Computed values

monoclinic Sr3CaNi4O8 (Pm) by r2SCAN meta-GGA => formation enthalpy -2.0 eV per atom
rhombohedral Sr3Ca5Ni2S12 (R32), -1.6% equibiaxial strain in (11-20) by DFT (PBEsol) (remark: doubtful: the gap is so narrow that the bands may be inverted) => electron band mass 0.53 m₀
tetragonal CdBe2HgSe4 (I-42m) by HSE06 hybrid DFT => formation enthalpy -0.7 eV per atom
tetragonal UAsTe (P4/nmm), +4.5% biaxial (001) strain at constant perpendicular cell length by DFT-LDA => DOS within ~0.2 eV of EF 3.245 states/eV per atom, DOS spin polarization near EF 89.92 %, maximum site-projected spin moment 2.082 Bohr magnetons; vs experimental value: unstrained UAsTe (UGeTe type, I4/mmm): ordered moment = 1.6 μB (for U)
monoclinic C12H12S4 (P21/c), at 6 GPa by SevenNet-0+D3(BJ) (machine-learned potential) (remark: without LO-TO splitting) => ω_max(Γ) 3032 cm^-1
Na2CuSbS4 (Fmm2) by r2SCAN meta-GGA => V/N 24 A^3/atom
ScRhGa (Pnma), on the lattice of ScRhSi by HSE06 hybrid DFT => DOS within ~0.4 eV of EF 0.484 states/eV per atom
NbTa4Mo (C2/m) by r2SCAN meta-GGA => mean distance between the tantalum site and the 8 closest atoms 2.852 Å
In4AlP2Sb3 (C2) by B3LYP => computed minimum direct energy gap 1.104 eV
hexagonal Ni3Au (P63/mmc) by DFT (PBEsol) => speed of sound (shear waves, polycrystal) 2.134 km s⁻¹, elastic Debye temperature θD 312.2 K
hexagonal V2GaC (P63/mmc), -1% equibiaxial strain in (0001) by r2SCAN+D3(BJ)-ATM+SOC => V/N 12 A^3/atom
monoclinic MgHg2S3 (Cm) by DFT-LDA => electron band mass 0.07 m₀
tetragonal Ta2FeSi2 (P4/mbm), at 2 GPa by DFT (PBEsol) => V/N 14 A^3/atom
Rb2CdGeSe4 (I-4) by DFT (PBEsol) => formation enthalpy -0.8 eV per atom
monoclinic BaCF (C2/m) by PET-MAD-S 1.6 (machine-learned potential) => incompressibility 48 GPa
Tl2PbBr4 (C2/m), -3.6% uniaxial strain along [100] by DD-r2SCANH (remark: doubtful: the cell may not be fully relaxed) => computed minimum direct energy gap 3.556 eV